When initially clean Ag(111) after adsorption of 27.8 F atoms per nm² (0.86 nm² slab cell) is calculated with r2SCAN+rVV10 (remark: a rebuilt layer, which a real surface needn't reach; from a provisional projection), the mean F-Ag ICOHP (added F bonded to 5 Ag, with at least one of those over 0.6 Å above it) is -0.60 eV and the mean F-Ag bond order ICOBI (added F bonded to 5 Ag, with at least one of those over 0.6 Å above it) is 0.08.